DFT results

Task: estimate the hybrid DFT (HSE06) result for K$_{2}$CuAuO$_{4}$ in No. 38.
Answer: cell volume per atom 18.8 Å3/atom